First-principles data

amorphous SiO2 bearing 4.1 OH groups per square nanometer, C atom (in a molecule with no bond to the surface; bonded to 2 H, C and Ru) of intact adsorbed RuCpEt(CO)2, areal coverage of 0.69 per square nanometer by HSE06 ΔSCF on r2SCAN+rVV10 geometries (remark: its lab check passed, but had no case like this; one small patch, and a learned potential made the glass; the surface is metastable, as it has a lower form) -> core-level C 1s binding energy (from the vacuum level of the adsorbate-free surface, calibrated to one measured line) 288.82 eV
a-InGaZnO4 model prepared by cooling at 3 K/ps, O atom (bonded to 2 In and 1 Ga; 3.87 Å from the defect) at interstitial H (charge -1; as a hydroxyl; nearest metals Zn at 2.3 Å, Zn at 2.5 Å, In at 2.6 Å, In at 2.6 Å and Ga at 3.0 Å) by LAK on r2SCAN geometries (remark: such values missed their lab check; a learned potential made the glass; it may ionize in a larger cell; metals trap two of the electrons, and in HSE06 such forms are almost never as stable as charge +1) -> quadrupole coupling C_Q of ¹⁷O 5.38 MHz
reconstructed fluorinated monoclinic HfO2(-111) surface bearing F, after replacement of 4.6 O atoms per nm² with 2 F each, cell area 1.31 nm² by HSE06//r2SCAN+rVV10 (remark: a rebuilt layer, which a real surface needn't reach) -> highest occupied level of the slab's upper half (relative to vacuum) -10.74 eV, lowest unoccupied level of the slab's upper half (relative to vacuum) -3.78 eV
reaction Ru(cymene)(chd)* → Ru(cyclo[CH2CHCHCHCHCH])(cymene)* + H* on Ru(0001) precovered with 0.6 cymene per nm², 1.59 nm² cell, chd: 1,3-cyclohexadiene, cymene: p-cymene by harmonic transition-state theory on optB88-vdW//rev-vdW-DF2 (remark: the same calculation in rev-vdW-DF2 missed its lab check on clean surfaces' barriers; may be too fast, as any rise to the separated fragments isn't counted) -> log10 of the forward rate constant in s⁻¹ (200 °C) 7.0, log10 of the forward rate constant in s⁻¹ (300 °C) 8.1, log10 of the forward rate constant in s⁻¹ (400 °C) 8.8
SiH2F2* dissociation to SiHF2* + H* at the (111) surface of molybdenum by r2SCAN+rVV10//rev-vdW-DF2 (remark: the same calculation in rev-vdW-DF2 missed its lab check; it probably has a faster way to split) -> activation barrier from the adsorbed reactant 0.08 eV, energy of the transition state relative to the gas-phase reactant -1.65 eV
Si in Fd-3m, Fe on Si's site at the Frank partial of interstitial type, Burgers vector 1/3⟨111⟩, line along ⟨110⟩, fault plane (111), core structure: 5/7 ring, with every atom fourfold, one defect per 15.4 Å of line by HSE06 on r2SCAN geometries (remark: the same calculation in r2SCAN missed its lab check) -> binding energy to the dislocation (positive if they attract, Fermi level 0.19 eV above the valence band) 1.62 eV, binding energy to the dislocation (positive if they attract, Fermi level 0.8 eV above the valence band) 1.22 eV
water-solvated [Ni(H3SiO4)(OH)(H2O)4] complex, octahedral, triplet, ligand bound by 1 O, protonated at O ×3; ligand, in any protonation state: silicate by ωB97M-V/SMD//B3LYP-D4 with 12 explicit outer waters -> total intrinsic atomic orbital charge on the outer waters 0.10 e
ordered Hf0.5Zr0.5O2 in P-1, interstitial Li (Li_i), atomically ordered alloy by DFT (r2SCAN) (remark: a lower state may be missing) -> unpaired electrons (charge +1) 0.0, unpaired electrons (charge 0) 1
alpha-Al2O3, substitutional Sb on the Al site (Sb_Al), net charge -2, off-centre Sb in the optimised geometry by DFT (r2SCAN) -> distance from Sb to O (the 3 nearest O among the neighbors of Sb and of its starting site) 2.09 Å, stretching force constant between Sb and O (the 3 nearest O among the neighbors of Sb and of its starting site) 10.9 eV/Å², distance from Sb to O (the 4th to 6th nearest O among the neighbors of Sb and of its starting site) 2.79 Å, stretching force constant between Sb and O (the 4th to 6th nearest O among the neighbors of Sb and of its starting site) 2.4 eV/Å²
amorphous In-Ga-Zn-O (In:Ga:Zn = 4:2:3), O atom (bonded to 3 In; 3.57 Å from the defect) at an O vacancy holding one H (charge -1; as H on metal; the missing O was bonded to 3 In and 1 Zn; nearest metals In at 1.9 Å, In at 2.2 Å, In at 2.2 Å, In at 2.4 Å and Zn at 2.9 Å) by DFT (r2SCAN) (remark: not checked against measurements; a learned potential made the glass; it may ionize in a larger cell; metals trap two of the electrons, and in HSE06 such forms are almost never as stable as charge +1; without the cell's charged background, about 0.2 eV higher per unit of positive charge; with the core hole its sign may differ) -> initial-state O 1s binding-energy shift (relative to its element's mean in the defect-free film) -0.61 eV, initial-state O 1s binding-energy shift (relative to the same atom without the defect) -0.44 eV